Simulation summary

rev-vdW-DF2 run on NaSnAs (space group P6₃mc, No. 186) finished: formation energy = -0.33 eV per atom
rMS-RPBEl run on Rb₂TlInBr₄ (space group P2/m, No. 10) finished: formation energy = -1.24 eV per atom
rVV10 run on WHfS₂Se₂ (space group R3m, No. 160) finished: formation energy = -0.91 eV per atom
optB88-vdW run on Sn₄SSe₂Te (space group C2/m, No. 12) finished: formation energy = -0.44 eV per atom